Calculated properties

[PET-MAD, harmonic, on a structure that the potential relaxed and DFT didn't] CsCd4As3 [P4/mmm], element: Cs: root-mean-square displacement of Cs along one axis at 298 K by a learned potential = 0.158 Å